HSE06 gives Pd5Ag intermetallic (P4/mmm, #123) a density of states N(E) averaged over approximately EF ± 0.2 eV of 1.003 states/eV per atom.
HSE06 predicts that the (0 0 1) face of Ti2Au intermetallic (I4/mmm, #139) (22.3 Å thick film) has a density of states N(E) averaged over approximately EF ± 0.2 eV of 0.764 states/eV per atom.
r2SCAN predicts that HfS2Te2V (P2/m, #10) has a density of states N(E) averaged over approximately EF ± 0.2 eV of 0.419 states/eV per atom, a spin polarization P close to the Fermi level of 62.35 % and a maximum local spin moment of 1.526 Bohr magnetons.
r2SCAN+rVV10 predicts that a 2D slab of PSe2Ti2 (R-3m, #166) (N = 2 layers) has a density of states N(E) averaged over approximately EF ± 0.2 eV of 0.387 states/eV per atom.